Compound & Space group & System & Functional & Remark & Binding energy of interstitial F to the vacancy (positive if they attract, without zero-point energy) [eV] & Binding energy of interstitial F to the vacancy (positive if they attract, with zero-point energy from r2SCAN) [eV] \\
\hline
Nb2N & P-31m & F trapped at a vacancy of N, the lowest of the inequivalent N sites, F next to 6 Nb & RPBE on rescaled r2SCAN geometries & not checked against measurements & 0.99 & 1.02 \\